Calculations on Al hopping between interstitial positions in ordered zinc-blende In0.5Ga0.5As (triply positive) with CCSD(T) embedded in RPA+ (remark: The program warned of gap_may_close; The region's orbitals weren't clearly set apart from the rest in both structures, so the two regions may not be alike) yield an activation energy for migration in the (0 0 1) plane of 1.12 eV. Calculations on a N-for-O substitution in Ba2OTe in P4/nmm, tetragonal with r²SCAN+rVV10 with HSE06 band edges yield a number of unpaired electrons in the +2 charge state of 1, a number of unpaired electrons in the +1 charge state of 0.00, a number of unpaired electrons in the 0 charge state of 1 and a number of unpaired electrons in the -1 charge state of 0.00.